First-principles data

r²SCAN+rVV10 run on CuBa2TeO6 [C2/m, monoclinic] finished: magnetic moment = 0.00 μB per atom
GGA-PBE run on Li5RbO2F2 [C222, orthorhombic] finished: magnetic moment = 0.00 μB per atom
GGA-PBE run on ZrSi2 [Fddd, orthorhombic] finished: magnetic moment = 0.00 μB per atom
HSE run on TaLi3O4 [I-43m, cubic] finished: magnetic moment = 0.00 μB per atom
r²SCAN run on MnSr2SbO6 [I4/m, tetragonal] finished: magnetic moment = 0.40 μB per atom
r²SCAN run on Cu2S [Cmcm, orthorhombic] finished: magnetic moment = 0.00 μB per atom
r²SCAN run on AlNi2Si [P21, monoclinic] finished: magnetic moment = 0.00 μB per atom
GGA-PBE run on Pd3ZrSi3 [Cmcm, orthorhombic] finished: magnetic moment = 0.00 μB per atom
PBE0 run on CsPbF3 [R3c] finished: magnetic moment = 0.00 μB per atom
r²SCAN run on RbAuF2 [R-3m] finished: magnetic moment = 0.00 μB per atom
r²SCAN+rVV10 run on In2HgTe2 [C2/m, monoclinic] finished: magnetic moment = 0.00 μB per atom
r²SCAN run on InHg2KO4 [P2/m, monoclinic] finished: magnetic moment = 0.00 μB per atom
r²SCAN run on ZnCsPO4 [Pna21, orthorhombic] finished: magnetic moment = 0.00 μB per atom
r²SCAN run on HfAcF7 [R3, rhombohedral] finished: magnetic moment = 0.00 μB per atom
r²SCAN run on FeVS2 [P-3m1] finished: magnetic moment = 0.00 μB per atom
GGA-PBE run on ZrNi2Si [P63/mmc, hexagonal] finished: magnetic moment = 0.00 μB per atom
r²SCAN run on InRbH [R-3m, rhombohedral] finished: magnetic moment = 0.00 μB per atom
HSE run on LiClO4 [F-43m, cubic] finished: magnetic moment = 0.00 μB per atom
GGA-PBE run on Al2Li12Si3 [R-3m, rhombohedral] finished: magnetic moment = 0.00 μB per atom
r²SCAN run on Co8Fe4Ge3Si [Pm-3m, cubic] finished: magnetic moment = 1.50 μB per atom
r²SCAN+U run on CoBaSiO4 [Cc, monoclinic] finished: magnetic moment = 0.00 μB per atom
GGA-PBE run on AlNiTiLi [I-4m2, tetragonal] finished: magnetic moment = 0.00 μB per atom
r²SCAN+rVV10 run on Rb2PbCrCl6 [P-1] finished: magnetic moment = 0.00 μB per atom
HSE run on CoCuLaSrO5 [Pmm2, orthorhombic] finished: magnetic moment = 0.00 μB per atom
r²SCAN run on Al3La2I12Br3 [R32, rhombohedral] finished: magnetic moment = 0.00 μB per atom
r²SCAN+rVV10 run on Y2C6Te3 [P-3m1, trigonal] finished: magnetic moment = 0.00 μB per atom
GGA-PBE run on La2GeHI [R3m] finished: magnetic moment = 0.00 μB per atom
r²SCAN+rVV10 run on Ta2BAs [P63/mmc, hexagonal] finished: magnetic moment = 0.00 μB per atom
r²SCAN run on BiRa4AsO [I4mm, tetragonal] finished: magnetic moment = 0.00 μB per atom
r²SCAN+rVV10 run on RbCsH2 [P4/mmm, tetragonal] finished: magnetic moment = 0.00 μB per atom
r²SCAN run on SnCo2Ag2S5 [C2, monoclinic] finished: magnetic moment = 0.00 μB per atom
r²SCAN run on Pb5Br4F6 [I4/mmm, tetragonal] finished: magnetic moment = 0.00 μB per atom